Simulation summary

Calculations on hexagonal ZrCuIn (P63/mmc) with DFT (PBEsol) yield a DOS near EF (about ±0.2 eV) of 0.295 states/eV per atom, a Hill-averaged shear modulus GH of 44.56 GPa, a VRH Young's modulus of 118.9 GPa, an elastic tensor component C11 of 187.2 GPa, an elastic tensor component C12 of 128.0 GPa and an elastic tensor component C13 of 58.05 GPa.

With SCAN, we obtain for WTaAl2 (Cmmm) a DOS near EF (about ±0.2 eV) of 0.567 states/eV per atom and a Fermi-surface average of vF of 5.824 10⁵ m/s.

Calculations on tetragonal YCo2Si2 (I4/mmm) with MS2 yield a DOS near EF (about ±0.2 eV) of 0.333 states/eV per atom.

With DFT (PBEsol), we obtain for orthorhombic ordered Nb0.5Ta0.5Mo2 (Cmmm) (under +1.5% shear between [100] and [001]) a DOS near EF (about ±0.2 eV) of 0.445 states/eV per atom, an E(ε) − E(0) of 1.699 meV atom⁻¹ and a shearing stress of 2.254 GPa.

Calculations on orthorhombic LuAu4In (Cmmm) with hybrid DFT (HSE06) yield a DOS near EF (about ±0.2 eV) of 0.268 states/eV per atom.

Calculations on tetragonal Sc3ZnAl2 (P4/mmm) ((110) biaxial strain, ε = -1.5%) with rSCAN yield a DOS near EF (about ±0.2 eV) of 0.496 states/eV per atom.

With DFT-LDA, we obtain for hexagonal MnGaO3 (P63/mmc) (in the NiGaO3 lattice) a DOS near EF (about ±0.2 eV) of 0.272 states/eV per atom, a spin polarisation in the vicinity of the Fermi level of 98.77 % and a largest atomic spin magnetic moment of 3.668 Bohr magnetons.

With DFT (r2SCAN), we obtain for hexagonal TaAl2 (P6222) (at a pressure of 10 GPa) a DOS near EF (about ±0.2 eV) of 0.568 states/eV per atom.

Calculations on trigonal Ti4Ga2CN (P-3m1) with DFT (r2SCAN) (remark: doubtful: the average over energy may be far from the value at the Fermi level itself, and can even change the other way) yield a DOS near EF (about ±0.2 eV) of 0.411 states/eV per atom.

Calculations on tetragonal Mg3YAu4 (P4/mmm) with MS2 yield a DOS near EF (about ±0.2 eV) of 0.407 states/eV per atom.

Calculations on AuAs (Cmcm) with SOGGA yield a DOS near EF (about ±0.2 eV) of 0.350 states/eV per atom, a Fermi-surface average of vF of 6.721 10⁵ m/s, a directionally averaged bare plasma frequency of 5.250 eV and a ⟨ρλ⟩ (orientational average) of 15.61 10⁻¹⁶ Ω m².

With r²SCAN+rVV10, we obtain for rhombohedral PbGeSi3 (R3m) (in the SnGeSi3 lattice) a DOS near EF (about ±0.2 eV) of 0.108 states/eV per atom.